DFT results

V2CGe (R3m) / rSCAN / formation energy -0.53 eV per atom
In2Al3AsP4 (R3m) / r²SCAN+SOC / volume 23.0 Å³ per atom
IrIn2 (Fm-3m) / revTPSS / density of states within about 0.2 eV of the Fermi level 0.487 states/eV per atom / mean Fermi velocity 8.390 10⁵ m/s
YZrAg2 (Amm2) / DFT-HSE06 / formation energy -0.05 eV per atom
Ti2AlSiGe (Imm2) / DFT-PBEsol / calculated band gap 0.00 eV
LaLi4Ag2 (I4/mmm) / DFT-HSE06 (remark: doubtful: it includes the strain energy of another functional's geometry) / formation energy -0.05 eV per atom
CuAl2AsS2 (I-4m2), fixed CuAl2AsSe2 cell / DFT (LDA) (remark: without LO-TO splitting) / highest zone-center phonon 413 cm⁻¹
Cd5SSe3Te (R3m), +2.4% axial strain in the [11-20] direction / Stillinger-Weber (force field) / volume 28.6 Å³ per atom
AgPF4 (P4/mmm) / PBEsol+D3(BJ) / formation energy -1.41 eV per atom
MoP2 (Cmc21), -1% uniaxial strain along [100] / DFT-PBEsol / lowest optical phonon at the zone centre (negative if imaginary) 216.8 cm⁻¹
Sn4SiGe5 (Cm) / DFT-r2SCAN / density of states within about 0.4 eV of the Fermi level 0.040 states/eV per atom / highest zone-centre vibration of the computed cell 367.3 cm⁻¹ / energy of mixing from Sn2Si3 and Sn2Ge3 in the C2/m structure 4.814 meV/atom
Ga3Al2Bi3Sb2 (C2), +2.4% biaxial strain in the (001) plane, other dimensions held / DFT-PBEsol / energy relative to the unstrained cell 11.10 meV/atom / mean in-plane stress, positive in tension 2.315 GPa